First-principles data

According to DFT-r2SCAN, Sc3Co2Ga9 (Immm) has a formation energy of -0.48 eV per atom.